{"compound": "NaO₆OsPbTi", "space_group": "Cm, no. 8", "method": "r²SCAN", "mass per unit volume [g/cm³]": 7.97, "energy above the convex hull of competing phases [meV/atom]": 26, "crystal binding energy relative to isolated atoms [eV atom⁻¹]": 5.34, "DOS(EF) [per eV per atom]": 0.10}
{"compound": "BaF₆Sr₂", "space_group": "P-62m, no. 189", "method": "PBE0", "volume [Å3/atom]": 16}
{"compound": "As₈B₁₈SeSi₃", "space_group": "P321, no. 150", "method": "r2SCAN+rVV10", "volume [Å3/atom]": 14}
{"compound": "Co₂CuHf₃Sn₃", "space_group": "P3m1, no. 156", "method": "r²SCAN", "largest atom-resolved magnetic moment [μB]": 0.72, "net magnetization [T]": 0.05, "spin polarization ratio at the Fermi energy (absolute value) [%]": 62, "magnetic energy difference ΔE = E_other − EFM (lowest-energy other order) [meV per magnetic atom]": 10.3}
{"compound": "B₆OsZr₂", "space_group": "Pbam, no. 55", "system": "spin-restricted", "method": "r²SCAN", "E_form [eV atom⁻¹]": -0.7}
{"compound": "NPU₂", "space_group": "P6₃/mmc, no. 194", "method": "r2SCAN+rVV10", "E_form [eV atom⁻¹]": -1.2}
{"compound": "Co₃Fe₉O₁₆", "space_group": "P-4m2, no. 115", "method": "r2SCAN+U", "mass per unit volume [g/cm³]": 5.12, "energy above the convex hull of competing phases [meV/atom]": 12}
{"compound": "BaBr₃Li", "space_group": "I4/mcm, no. 140", "method": "r2SCAN+rVV10", "mass per unit volume [g/cm³]": 4.60, "crystal binding energy relative to isolated atoms [eV atom⁻¹]": 3.84}